Computed values

Crystal & Space group & Theory & Result \\
\hline
orthorhombic TaGaO$_{4}$ & Pnc2 & r²SCAN & square root of the a-axis mean-square displacement of Ga at 298 K 0.058 Å; √⟨u_b²⟩ of Ga at 298 K 0.068 Å; Ga c-axis RMS displacement at 298 K 0.072 Å; square root of the a-axis mean-square displacement of Ta at 298 K 0.056 Å; √⟨u_b²⟩ of Ta at 298 K 0.054 Å; Ta c-axis RMS displacement at 298 K 0.057 Å \\
orthorhombic PbRb$_{2}$O$_{3}$ & Cmc2$_{1}$ & r²SCAN & square root of the a-axis mean-square displacement of O at 298 K 0.143 Å; √⟨u_b²⟩ of O at 298 K 0.149 Å; O c-axis RMS displacement at 298 K 0.131 Å \\
Na6CoS4 & P63mc & r²SCAN & Na c-axis RMS displacement at 298 K 0.150 Å; Na RMS displacement ⊥ c at 298 K 0.142 Å; Co c-axis RMS displacement at 298 K 0.110 Å; Co RMS displacement ⊥ c at 298 K 0.104 Å; S c-axis RMS displacement at 298 K 0.120 Å; S RMS displacement ⊥ c at 298 K 0.116 Å \\
orthorhombic Os$_{2}$GdCP & Cmcm & r²SCAN & square root of the a-axis mean-square displacement of C at 298 K 0.077 Å; √⟨u_b²⟩ of C at 298 K 0.062 Å; C c-axis RMS displacement at 298 K 0.074 Å; square root of the a-axis mean-square displacement of P at 298 K 0.064 Å; √⟨u_b²⟩ of P at 298 K 0.065 Å; P c-axis RMS displacement at 298 K 0.063 Å \\
orthorhombic FeSeS & Pmn2$_{1}$ & r²SCAN & square root of the a-axis mean-square displacement of Fe at 298 K 0.055 Å; √⟨u_b²⟩ of Fe at 298 K 0.053 Å; Fe c-axis RMS displacement at 298 K 0.052 Å; square root of the a-axis mean-square displacement of Se at 298 K 0.057 Å; √⟨u_b²⟩ of Se at 298 K 0.057 Å; Se c-axis RMS displacement at 298 K 0.054 Å \\
rhombohedral ZnMg$_{2}$TeO$_{6}$ & R3 & r²SCAN & Mg c-axis RMS displacement at 298 K 0.079 Å; Mg RMS displacement ⊥ c at 298 K 0.071 Å; Zn c-axis RMS displacement at 298 K 0.099 Å; Zn RMS displacement ⊥ c at 298 K 0.075 Å; Te c-axis RMS displacement at 298 K 0.057 Å; Te RMS displacement ⊥ c at 298 K 0.054 Å \\
orthorhombic In$_{4}$Ba$_{5}$Te$_{4}$S$_{7}$ & Imm2 & r²SCAN+rVV10 & square root of the a-axis mean-square displacement of Ba at 298 K 0.102 Å; √⟨u_b²⟩ of Ba at 298 K 0.122 Å; Ba c-axis RMS displacement at 298 K 0.125 Å; square root of the a-axis mean-square displacement of In at 298 K 0.109 Å; √⟨u_b²⟩ of In at 298 K 0.121 Å; In c-axis RMS displacement at 298 K 0.121 Å \\
rhombohedral Cr$_{3}$GaMn$_{2}$S$_{8}$ & R$\bar{3}$m & r²SCAN & S c-axis RMS displacement at 298 K 0.082 Å; S RMS displacement ⊥ c at 298 K 0.083 Å \\